* AgPdV2S4 (P-3m1): r²SCAN (ρλ)_max (worst transport axis) 159 ×10⁻¹⁶ Ω m²
* Sc₅Pd₂Au (I4/mcm): r²SCAN (ρλ)_max (worst transport axis) 31.1 ×10⁻¹⁶ Ω m², degree of transport spin polarisation -3 %
* TaGa₃ (I4/mmm): r²SCAN (ρλ)_max (worst transport axis) 49.3 ×10⁻¹⁶ Ω m²
* V₆Ru₅Ir (P2/m): r²SCAN (ρλ)_max (worst transport axis) 47.7 ×10⁻¹⁶ Ω m²